Simulation summary

Zr₄S₅Se₃, free-standing 2D crystal, in-plane strain: +3.2%, biaxial | RPBE | ionisation energy 6.02 eV
SnHgSe₂, free-standing 2D crystal | DFT-r2SCAN (remark: doubtful) | ionisation energy 5.85 eV
MoTe₂ (molybdenum ditelluride), free-standing 2D crystal, in-plane strain: -1%, biaxial | DFT-r2SCAN | ionisation energy 5.02 eV
MoSTe, free-standing 2D crystal, uniaxial strain of +2% parallel to the shortest primitive vector, no Poisson relaxation | DFT-r2SCAN (remark: doubtful) | ionisation energy 5.97 eV
CdBi2Se4, sheet | DFT-PBEsol | ionisation energy 5.72 eV
GeBiSbTe₄, free-standing 2D crystal | DFT-PBEsol (remark: doubtful) | ionisation energy 4.67 eV
ScAsSe₂Te, free-standing 2D crystal | DFT (LDA) (remark: doubtful) | ionisation energy 6.41 eV
CdPb₅O₆, free-standing 2D crystal, εyy = +1%, other strain components zero, y in-plane and ⊥ shortest lattice vector | DFT-PBEsol | ionisation energy 4.55 eV
NbSeI₂, free-standing 2D crystal | DFT-r2SCAN | ionisation energy 5.44 eV
WSe2, sheet, on the lattice of WS2 | PBE0@PBE | ionisation energy 5.55 eV
HfSe₂ (hafnium diselenide), free-standing 2D crystal | WC | ionisation energy 5.59 eV
Ga₄Se₃Te₃, free-standing 2D crystal | DFT-HSE06 (remark: doubtful) | ionisation energy 5.33 eV
WCrO₆, free-standing 2D crystal, constrained to the WMoO₆ lattice | DFT-PBEsol (remark: doubtful) | ionisation energy 8.88 eV
WS₂ (tungsten disulfide), free-standing 2D crystal, in-plane strain: +2%, biaxial | DFT-PBEsol | ionisation energy 5.70 eV
Ge2SbAlS5, sheet | DFT-HSE06 (remark: doubtful) | ionisation energy 4.92 eV
CdI₂ (cadmium iodide), free-standing 2D crystal, in-plane strain: -2%, biaxial | HSE06@PBE | ionisation energy 6.77 eV